PET-OMat-S (machine-learned potential) gives Ni3Ag3Sn2 (Pm) a formation energy of 0.02 eV per atom.

PBE+U gives Sr2CrAl3O8 (P21) a formation energy of -3.16 eV per atom.

DFT-PBEsol gives PbSnSSe (Pmm2) a formation energy of -0.48 eV per atom.

DFT-r2SCAN gives AlWCo6 (P4/mmm) (remark: doubtful: it includes the strain energy of another functional's geometry) a formation energy of 0.01 eV per atom.